a mean-field microkinetic model on rev-vdW-DF2 (worse than guessing on published processes) run on thermal ALD of Ir on Ir(111) using IrCl(CO)3 and H2O, doses: 10 Pa for 2 s then 100 Pa for 10 s, with 5 s purges (remark: this model missed its lab check; the model has no sink for the precursor's carbon, so any that stays limits growth; by-products leave only because the model's crowding weakens their binding; unlimited, CVD-like growth from an endless supply of gas; growth may be false, as it's under a layer whose volatility is assumed) finished: net growth per cycle (GPC) of Ir at 200 °C = 0.28 atoms/nm²